- grain-boundary Ni in fcc Cu, S11 (332)[1-10] symmetric tilt boundary, solute on the Cu site 3.6 Å away from the interface plane, boundary area of 1.20 nm² per solute atom: r²SCAN (remark: this method missed its lab check) ΔE_seg (bulk Cu substitutional reference, negative = exothermic segregation) 0.06 eV